Computed values

| Formula | System | Functional | Remark | Reaction energy, ΔE [eV] |
|---|---|---|---|---|
| a C dangling bond (backed by three Si, a C adatom over a second-layer C) near the interface of nitrided SiO2 on the polar faces of 4H-SiC | 0.5 Å into the amorphous SiO2 from interface 1, the Si face, (0001), of 4H-SiC against nitrided SiO2, total charge 0, reaction: C-H → bare C + H in a nearby bond | HISS | one path at one site in one model; the same calculation in HSE06 missed its lab check | 5.17 |
| a Ge dangling bond (backed by two Si and one Ge) near the interface of SiO2 on relaxed Si0.75Ge0.25(001) | 1.4 Å into the Si0.75Ge0.25 from interface 1, total charge 0, reaction: Ge• + H2O → Ge-OH + H | LC-ωPBE | one path at one site in one model; the bonds that change differ from those named; the released atom ends up bonded, not free; the products have a lower arrangement; not checked against measurements | 0.70 |
| normal Hf–O bond near the HfO₂/Si interface on the (001) face | 1.7 Å into the amorphous HfO2 from interface 1, the upper (001) face of Si against HfO2, total charge 0, reaction: among the atoms of Hf-O + H2O, a step that breaks Si-O, Hf-O and O-H and forms Si-O, Si-O and O-H | hybrid DFT (HSE06) | one path at one site in one model; not checked against measurements | 1.42 |
| SiO₂/Si(001) interface with a Si dangling bond backed by two Si and one O (model 3) | 0.7 Å into the Si from interface 2, total charge -1, reaction: Si-H + H in a bond of the channel → bare Si + H2 | hybrid DFT (HSE06) | one path at one site in one model; the bonds that change differ from those named; the products have a lower arrangement; this method missed its lab check | 0.87 |